Calculations on Fe1 Ga3 [#136] (+1.5% strain along the [100] axis, no transverse cell relaxation) with DFT (PBEsol) yield a conduction-band effective mass of 0.93 mₑ.

Calculations on Cd3 Mg2 S5 [#119] with PBEsol+D3(BJ) yield a conduction-band effective mass of 0.19 mₑ.